First-principles data

## (0001)-oriented intermetallic CoIr2 surface (space group P-3m1, no. 164)
DFT-r2SCAN results
work function: 5.47 eV

## (110)-oriented intermetallic Ir6BeZnGa4 surface (space group P4mm, no. 99)
DFT-r2SCAN results
work function: 5.08 eV

## Fe3Ga2 (space group R-3m), (10-11) surface
DFT-r2SCAN results
work function: 4.42 eV

## (112)-oriented intermetallic PdAg3 surface (space group I4/mmm, no. 139)
DFT-r2SCAN results
work function: 4.51 eV

## Ac3O4 (actinium oxide) (space group P-3m1, no. 164), (0001) surface plane
DFT-PBEsol results
work function: 3.19 eV

## hexagonal ReB2 (space group P63/mmc), (10-10) surface
DFT-r2SCAN results
work function: 4.74 eV

## (0001)-oriented intermetallic Ni2AlSn2 surface (space group P-3m1, no. 164), no spin
DFT-PBEsol results
work function: 4.61 eV

## Zr2Si (space group I4/mcm), (211) surface
r2SCAN+rVV10 results
work function: 4.08 eV

## Ba2IrPtSi2 (space group Cmc21), (100) surface
DFT-r2SCAN results
work function: 1.11 eV

## (110)-oriented intermetallic TiTaMo4 surface (space group P4/mmm, no. 123)
DFT-r2SCAN results
work function: 4.55 eV

## nickeline (NiAs), (10-12) surface plane, no spin
DFT-PBEsol results
work function: 5.01 eV

## Ti2Co (space group I4/mmm), (110) surface
DFT-r2SCAN results
work function: 4.02 eV